Simulation summary

* TlCrWO6 in P312: r2SCAN+U ab-plane effective electron mass 0.82 mₑ, effective electron mass in the c direction 0.99 mₑ
* La₂Ni₃IrSn₄ intermetallic in #115: r²SCAN bulk modulus K 107 GPa
* Sc₃Zn₂In₃ intermetallic in #189: r²SCAN CIE 1976 lightness 78, CIELAB red-green coordinate a* -2, CIE b* 9, CIE 1976 a,b chroma 9
* Ba₂NiPdIn₄ intermetallic in #38: r²SCAN absorption cross section per unit volume of a small sphere in water from 400 to 700 nm 21 μm²/μm³, absorption cross section per unit volume of a small sphere in water from 700 to 1350 nm 7.3 μm²/μm³
* sodium samarium dysprosium sulfide (Na₃SmDy₂S₆) in #12: r²SCAN (remark: 4f levels left out) calculated smallest valence-to-conduction band separation at the same k-point 2.96 eV
* CaSb3F15 in P212121: r²SCAN V/N 16 Å^3/atom
* Bi2B8O15 in P21: r²SCAN bulk modulus K 29 GPa
* LaRh₄Cu intermetallic in #187: r²SCAN stiffness coefficient c11 257 GPa, stiffness coefficient c12 135 GPa, stiffness coefficient c13 114 GPa, stiffness coefficient c33 322 GPa, stiffness coefficient c44 67.2 GPa